When the reaction C2H5* → H* + C2H4(g) (β-hydride elimination; the group's β H atom goes to a surface Ga atom that is two bonds from its site) at the two atoms of one dimer (Ga-C2H5 and bare As) on otherwise clean GaAs(001)-c(4×4)α (the dimer is the middle one of its block, 1.28 nm² cell) is calculated with transition-state theory on r2SCAN+rVV10 (remark: not checked against measurements; a lower path may exist; the products lie above the transition state), the log10 of the rate constant in s⁻¹ at 400 °C is 1.4, the log10 of the rate constant in s⁻¹ at 550 °C is 3.5 and the log10 of the rate constant in s⁻¹ at 700 °C is 5.0.

When the reaction MoCl5 → MoCl4* + Cl* at a full inhibitor layer of butylphosphonic acid (bound by BuPO3H2 → PC4H10O3* + ½ H2; 5.7 per nm²) on pristine Ru(0001) (1.57 nm² supercell) is calculated with rev-vdW-DF2//r2SCAN+rVV10 (remark: not checked against measurements; from a constrained structure, not a true saddle; the inhibitors move aside, over an unknown barrier; the reference layer relaxed to a lower form), the apparent activation energy relative to the separated reactants is 4.41 eV and the change in transition-state energy on inhibition, inhibited minus uninhibited, most favourable site on each surface is 9.49 eV.